With PBEsol, we obtain for anatase TiO₂ co-doped with 2 Sc and 1 W on Ti sites per 16 formula units (lowest-energy config. found, stress σ = 0) (remark: the same calculation in r2SCAN+rVV10 missed its lab check; the rutile cell can't hold a distortion that may lower it; these methods wrongly put other TiO2 phases below rutile) a total-energy difference (this phase minus rutile) of -51.0 meV per formula unit.